zircon-type ZrSiO4, Ag_i defect by r²SCAN -> single-atom silver binding energy in the host -6.76 eV, partial atomic volume of a single added Ag atom 16.6 Å³, change in total magnetic moment of the cell on adding one Ag atom 1 μB